Computed values

Crystal	Space group	Functional	ΔH$_f$ [eV per atom]
GaInN$_2$	P-3m1	RPA@r²SCAN	0.0